Simulation summary

LAK on r2SCAN geometries gives an H atom (neighbours Zn at 1.73 Å (which has 4 O), Zn at 1.76 Å (3 O); nearest O at 2.38 and 2.59 Å) at interstitial H (charge 0; as H on metal; nearest metals Zn at 1.7 Å, Zn at 1.8 Å, Ga at 2.6 Å, Ga at 3.3 Å and Zn at 3.3 Å) in a-InGaZnO4 at a low density of 5.53 g/cm³ (remark: a learned potential made the glass; this form is never the stable one in HSE06) an isotropic ¹H HFCC of 593 MHz, a smallest-magnitude eigenvalue of the ¹H hyperfine matrix of 592 MHz, a ¹H hyperfine interaction along the principal axis of second-strongest coupling of 594 MHz and a ¹H hyperfine coupling tensor principal component (largest in magnitude) of 595 MHz.